At the DFT (r2SCAN) level, lanthanum niobium nitride (LaNb2N4) (space group #63) shows a free-carrier plasma frequency of 2.67 eV, a Fermi-surface rms average of vF of 4.14 ×10⁵ m/s, a ρ0λ product of 31.2 ×10⁻¹⁶ Ω m², a lowest plasma frequency ωp of 1.22 eV, a maximum plasma energy ħω_p of 4.08 eV and a resistivity–mean free path product along the best axis of 14.8 ×10⁻¹⁶ Ω m².

At the DFT (r2SCAN) level, Hf4C2PS (space group #187) shows a free-carrier plasma frequency of 3.97 eV, a Fermi-surface rms average of vF of 5.25 ×10⁵ m/s, a ρ0λ product of 17.4 ×10⁻¹⁶ Ω m², a lowest plasma frequency ωp of 2.39 eV, a maximum plasma energy ħω_p of 4.55 eV and a resistivity–mean free path product along the best axis of 13.7 ×10⁻¹⁶ Ω m².

According to DFT (r2SCAN), Y6BS5 (space group #12) has a free-carrier plasma frequency of 4.40 eV, a Fermi-surface rms average of vF of 6.95 ×10⁵ m/s, a ρ0λ product of 18.2 ×10⁻¹⁶ Ω m², a lowest plasma frequency ωp of 4.30 eV, a maximum plasma energy ħω_p of 4.53 eV and a resistivity–mean free path product along the best axis of 16.9 ×10⁻¹⁶ Ω m².

According to DFT (r2SCAN), intermetallic Mg3In4Bi (space group #12) has a free-carrier plasma frequency of 7.05 eV, a Fermi-surface rms average of vF of 10.4 ×10⁵ m/s, a ρ0λ product of 11.2 ×10⁻¹⁶ Ω m², a lowest plasma frequency ωp of 5.55 eV, a maximum plasma energy ħω_p of 7.75 eV and a resistivity–mean free path product along the best axis of 9.63 ×10⁻¹⁶ Ω m².

According to DFT (r2SCAN), intermetallic Ca2La3Pd4 (space group #14) has a free-carrier plasma frequency of 2.08 eV, a Fermi-surface rms average of vF of 2.61 ×10⁵ m/s, a ρ0λ product of 31.8 ×10⁻¹⁶ Ω m², a lowest plasma frequency ωp of 2.03 eV, a maximum plasma energy ħω_p of 2.17 eV and a resistivity–mean free path product along the best axis of 29.6 ×10⁻¹⁶ Ω m².

According to DFT (r2SCAN), intermetallic NiAuIn4 (space group #123) has a free-carrier plasma frequency of 7.01 eV, a Fermi-surface rms average of vF of 10.8 ×10⁵ m/s, a ρ0λ product of 11.1 ×10⁻¹⁶ Ω m², a lowest plasma frequency ωp of 6.55 eV, a maximum plasma energy ħω_p of 7.23 eV and a resistivity–mean free path product along the best axis of 10.5 ×10⁻¹⁶ Ω m².

At the DFT (r2SCAN) level, Y8Ge5Te (space group #82) shows a free-carrier plasma frequency of 1.43 eV, a Fermi-surface rms average of vF of 1.96 ×10⁵ m/s, a ρ0λ product of 50.3 ×10⁻¹⁶ Ω m², a lowest plasma frequency ωp of 1.34 eV, a maximum plasma energy ħω_p of 1.61 eV and a resistivity–mean free path product along the best axis of 40.8 ×10⁻¹⁶ Ω m².

According to r²SCAN+rVV10, Y5Te5Se2 (space group #12) has a free-carrier plasma frequency of 1.87 eV, a Fermi-surface rms average of vF of 5.08 ×10⁵ m/s, a ρ0λ product of 74.6 ×10⁻¹⁶ Ω m², a lowest plasma frequency ωp of 0.96 eV, a maximum plasma energy ħω_p of 2.72 eV and a resistivity–mean free path product along the best axis of 36.1 ×10⁻¹⁶ Ω m².

According to DFT (r2SCAN), calcium gold germanide (CaAu4Ge) (space group #51) has a free-carrier plasma frequency of 4.24 eV, a Fermi-surface rms average of vF of 6.40 ×10⁵ m/s, a ρ0λ product of 18.4 ×10⁻¹⁶ Ω m², a lowest plasma frequency ωp of 3.03 eV, a maximum plasma energy ħω_p of 4.74 eV and a resistivity–mean free path product along the best axis of 14.9 ×10⁻¹⁶ Ω m².

At the DFT (r2SCAN) level, rhodium niobium sulfide (RhNb3S6) (space group #2) shows a free-carrier plasma frequency of 1.38 eV, a Fermi-surface rms average of vF of 2.38 ×10⁵ m/s, a ρ0λ product of 65.7 ×10⁻¹⁶ Ω m², a lowest plasma frequency ωp of 1.11 eV, a maximum plasma energy ħω_p of 1.69 eV and a resistivity–mean free path product along the best axis of 46.4 ×10⁻¹⁶ Ω m².

At the DFT (r2SCAN) level, SrCaAuSn (space group F-43m) shows a free-carrier plasma frequency of 4.55 eV, a Fermi-surface rms average of vF of 6.53 ×10⁵ m/s and a ρ0λ product of 16.8 ×10⁻¹⁶ Ω m².

According to DFT (r2SCAN), PdAu6Al2 (space group C2/m) has a free-carrier plasma frequency of 6.08 eV, a Fermi-surface rms average of vF of 8.84 ×10⁵ m/s, a ρ0λ product of 12.5 ×10⁻¹⁶ Ω m², a lowest plasma frequency ωp of 5.48 eV, a maximum plasma energy ħω_p of 6.40 eV and a resistivity–mean free path product along the best axis of 11.5 ×10⁻¹⁶ Ω m².

According to DFT (r2SCAN), intermetallic YScIn (space group #194) has a free-carrier plasma frequency of 2.77 eV, a Fermi-surface rms average of vF of 2.81 ×10⁵ m/s, a ρ0λ product of 19.9 ×10⁻¹⁶ Ω m², a lowest plasma frequency ωp of 2.59 eV, a maximum plasma energy ħω_p of 3.11 eV and a resistivity–mean free path product along the best axis of 16.6 ×10⁻¹⁶ Ω m².

According to DFT (r2SCAN), intermetallic ScHfZnIn (space group #99) has a free-carrier plasma frequency of 3.01 eV, a Fermi-surface rms average of vF of 3.85 ×10⁵ m/s, a ρ0λ product of 24.2 ×10⁻¹⁶ Ω m², a lowest plasma frequency ωp of 2.30 eV, a maximum plasma energy ħω_p of 3.31 eV and a resistivity–mean free path product along the best axis of 20.4 ×10⁻¹⁶ Ω m².

According to DFT (r2SCAN), yttrium platinum carbide (Y6Pt2C) (space group #14) has a free-carrier plasma frequency of 1.66 eV, a Fermi-surface rms average of vF of 1.69 ×10⁵ m/s, a ρ0λ product of 32.5 ×10⁻¹⁶ Ω m², a lowest plasma frequency ωp of 1.53 eV, a maximum plasma energy ħω_p of 1.83 eV and a resistivity–mean free path product along the best axis of 26.1 ×10⁻¹⁶ Ω m².

At the DFT (r2SCAN) level, La3Ni3Si2 (space group Pnma) shows a free-carrier plasma frequency of 1.86 eV, a Fermi-surface rms average of vF of 2.07 ×10⁵ m/s, a ρ0λ product of 31.9 ×10⁻¹⁶ Ω m², a lowest plasma frequency ωp of 1.75 eV, a maximum plasma energy ħω_p of 2.03 eV and a resistivity–mean free path product along the best axis of 29.6 ×10⁻¹⁶ Ω m².